First-principles data

| Compound | Case | Functional | Remark | Transition level above valence band of Si0.75Ge0.25 (+1/0) [eV] |
|---|---|---|---|---|
| a Si dangling bond (backed by three O) near the interface of SiO2 on Si0.75Ge0.25(110) strained to Si | 4.3 Å into the amorphous SiO2 from interface 2 | HSE06 hybrid DFT | one site in one model; this method missed its lab check | 0.57 |